Computed values

Compound & Symmetry & Case & Functional & Remark & Result \\
\hline
Zn3InGaO6 & R3m & self-trapped electron & r²SCAN & no self-trapped carrier was found & energy gain of the trapped state over the delocalized state 0.00 eV \\
C14H12Ag2N8S2 & Aea2 & hole self-trapping & r2SCAN+rVV10 & no self-trapped carrier was found & energy gain of the trapped state over the delocalized state 0.00 eV \\
PbTiO3 & C2/c & electron self-trapping & r²SCAN & - & energy gain of the trapped state over the delocalized state 0.45 eV; Ec − Et 1.21 eV; structural distortion energy ΔE_dist 0.76 eV; hopping activation energy Ea 0.03 eV \\
CsSi(P2O7)F & P21 & hole self-trapping & r²SCAN & - & energy gain of the trapped state over the delocalized state 0.99 eV; Et − Ev 2.39 eV; structural distortion energy ΔE_dist 1.40 eV; hopping activation energy Ea 0.34 eV \\
InTe & R-3m & electron self-trapping & r2SCAN+rVV10 & no self-trapped carrier was found & energy gain of the trapped state over the delocalized state 0.00 eV \\
ordered Sb2Se1.5S1.5 & Pmc21 & hole self-trapping & r2SCAN+rVV10 & no self-trapped carrier was found & energy gain of the trapped state over the delocalized state 0.00 eV \\
LuNbO4 & P2/c & electron self-trapping & r²SCAN & - & energy gain of the trapped state over the delocalized state 0.54 eV; Ec − Et 1.36 eV; structural distortion energy ΔE_dist 0.82 eV; hopping activation energy Ea 0.17 eV \\
Li3Zn2SbO6 & C2/m & hole self-trapping & r²SCAN & - & energy gain of the trapped state over the delocalized state 0.65 eV; Et − Ev 1.75 eV; structural distortion energy ΔE_dist 1.10 eV; hopping activation energy Ea 0.23 eV \\
α-TiNBr & Pmmn & self-trapped electron & r2SCAN+rVV10 & no self-trapped carrier was found & energy gain of the trapped state over the delocalized state 0.00 eV \\
CdAlSbS & R3m & electron self-trapping & r2SCAN+rVV10 & no self-trapped carrier was found & energy gain of the trapped state over the delocalized state 0.00 eV \\
Ba2MgSi2O7 & C2/c & self-trapped hole & r²SCAN & - & energy gain of the trapped state over the delocalized state 0.79 eV; Et − Ev 2.14 eV; structural distortion energy ΔE_dist 1.35 eV; hopping activation energy Ea 0.27 eV \\
WMoS4 & Amm2 & self-trapped hole & r2SCAN+rVV10 & no self-trapped carrier was found & energy gain of the trapped state over the delocalized state 0.00 eV \\
tetragonal SiS2 & I-42d & self-trapped electron & r²SCAN & - & energy gain of the trapped state over the delocalized state 0.12 eV; Ec − Et 1.33 eV; structural distortion energy ΔE_dist 1.21 eV; hopping activation energy Ea 0.12 eV \\
alpha-B & R-3m & self-trapped hole & r²SCAN & no self-trapped carrier was found & energy gain of the trapped state over the delocalized state 0.00 eV \\
beta-ThCl4 & - & hole self-trapping & r2SCAN+rVV10 & - & energy gain of the trapped state over the delocalized state 0.72 eV; Et − Ev 2.34 eV; structural distortion energy ΔE_dist 1.62 eV \\
LiSr2(CN2)Br3 & Fd-3m & hole self-trapping & r²SCAN & - & energy gain of the trapped state over the delocalized state 0.70 eV; Et − Ev 1.60 eV; structural distortion energy ΔE_dist 0.90 eV; hopping activation energy Ea 0.13 eV \\
TlGeS2 & Pnma & self-trapped hole & r2SCAN+rVV10 & - & energy gain of the trapped state over the delocalized state 0.23 eV; Et − Ev 1.18 eV; structural distortion energy ΔE_dist 0.95 eV; hopping activation energy Ea 0.10 eV \\
AgVO3·H2O & Pnma & electron self-trapping & r2SCAN+rVV10 & - & energy gain of the trapped state over the delocalized state 0.48 eV; Ec − Et 1.08 eV; structural distortion energy ΔE_dist 0.60 eV; hopping activation energy Ea 0.07 eV \\
Cu2Al2Te3Se & C2 & self-trapped electron & r2SCAN+rVV10 & no self-trapped carrier was found & energy gain of the trapped state over the delocalized state 0.00 eV \\
BaAgScS3 & Pnma & electron self-trapping & r²SCAN & no self-trapped carrier was found & energy gain of the trapped state over the delocalized state 0.00 eV \\
α-Ge3N4 & - & electron self-trapping & r²SCAN & no self-trapped carrier was found & energy gain of the trapped state over the delocalized state 0.00 eV \\
C22H34Cu2I2O4S4 & C2/m & hole self-trapping & r2SCAN+rVV10 & - & energy gain of the trapped state over the delocalized state 0.10 eV; Et − Ev 0.24 eV; structural distortion energy ΔE_dist 0.14 eV \\
Sb2Te3 & C2/m & hole self-trapping & r2SCAN+rVV10 & no self-trapped carrier was found & energy gain of the trapped state over the delocalized state 0.00 eV \\
Bi2AsS2 & C2/m & hole self-trapping & r2SCAN+rVV10 & no self-trapped carrier was found & energy gain of the trapped state over the delocalized state 0.00 eV \\
BaP8 & P-1 & electron self-trapping & r²SCAN & no self-trapped carrier was found & energy gain of the trapped state over the delocalized state 0.00 eV \\
Tl3BS3 & P21/m & self-trapped hole & r²SCAN & no self-trapped carrier was found & energy gain of the trapped state over the delocalized state 0.00 eV \\
rock-salt BaSe & Fm-3m & hole self-trapping & r2SCAN+rVV10 & no self-trapped carrier was found & energy gain of the trapped state over the delocalized state 0.00 eV \\
BaGeOF4 & Pbcm & hole self-trapping & r²SCAN & - & energy gain of the trapped state over the delocalized state 1.08 eV; Et − Ev 2.70 eV; structural distortion energy ΔE_dist 1.62 eV \\
Hf2(CN2)N2 & P-3m1 & electron self-trapping & r²SCAN & no self-trapped carrier was found & energy gain of the trapped state over the delocalized state 0.00 eV \\
ordered Cd0.875Zn0.125Te & F-43m & hole self-trapping & r2SCAN+rVV10 & no self-trapped carrier was found & energy gain of the trapped state over the delocalized state 0.00 eV \\
skutterudite IrAs3 & - & hole self-trapping & r²SCAN & no self-trapped carrier was found & energy gain of the trapped state over the delocalized state 0.00 eV \\
Bi2(SeO3)2(SeO4) & C2/c & hole self-trapping & r²SCAN & - & energy gain of the trapped state over the delocalized state 0.77 eV; Et − Ev 1.86 eV; structural distortion energy ΔE_dist 1.09 eV; hopping activation energy Ea 0.27 eV \\